DFT results

When p-type conduction in HfSr$_{2}$S$_{4}$ (space group Pbam, orthorhombic) is calculated with r2SCAN + SOC, the max. power factor/τ (T = 300 K) is 4.7 ×10¹⁰ W/(m K² s), the max. power factor/τ (T = 600 K) is 14 ×10¹⁰ W/(m K² s) and the max. power factor/τ (T = 900 K) is 24 ×10¹⁰ W/(m K² s).